Crystal  Space group  Functional  Remark  Mixing energy relative to MoSSe and MoTeSe in the Cm structure [meV/atom]
monoclinic Mo3TeS2Se3  Cm  r2SCAN+SOC  doubtful: it includes the strain energy of another functional's geometry  1.316